Simulation summary

| compound | symmetry | theory | result |
|---|---|---|---|
| MgSe3Zn2 | P3m1, no. 156 | sX-LDA | calculated direct band gap 2.434 eV |
| CuInGa4O8 | F-43m | r²SCAN | magnetization M 0.01 μB/atom |